[vdW-DF3-opt1] CdO (space group Fm-3m), +1% biaxial strain in the (001) plane: density of states within about 0.2 eV of the Fermi level = 0.216 states/eV per atom, mean Fermi velocity = 2.279 10⁵ m/s
[DFT-PBEsol] tetragonal Ca2NiLi3Ga4 (space group P-4m2): density of states within about 0.2 eV of the Fermi level = 0.564 states/eV per atom
[PBEsol+SOC] tetragonal GdCu2P2 (space group I4/mmm): density of states within about 0.2 eV of the Fermi level = 0.353 states/eV per atom, largest spin moment on one atom = 6.688 μB, largest orbital moment on one atom, in size = 0.070 μB
[DFT-PBEsol] cubic W (tungsten) (space group Fd-3m), +2.25% (001) biaxial strain: density of states within about 0.2 eV of the Fermi level = 1.219 states/eV per atom, energy relative to the unstrained cell = 7.844 meV/atom, mean in-plane stress, positive in tension = 4.083 GPa